ordered GeTe₁.₇₅Se₀.₂₅ (P3m1) by PBEsol (remark: doubtful: the cell and its end members may not have kept one structure) -> mixing enthalpy with respect to P3̄m1 GeTe₂ and P3̄m1 GeSe₂ 2.803 meV/atom